Q: What does DFT-PBEsol give for orthorhombic In₇N₃As₃Sb in Imm2, #44 (ε_[001] = -2.4%, uniaxial) (remark: without LO-TO splitting)?
A: The highest phonon wavenumber at q = 0 (without LO–TO splitting) is 489 cm^-1.

Task: estimate the DFT-HSE06 result for tetragonal ordered Mg₀.₇₅Zn₀.₂₅Pt in I4/mmm, #139.
Answer: formation energy -0.93 eV atom⁻¹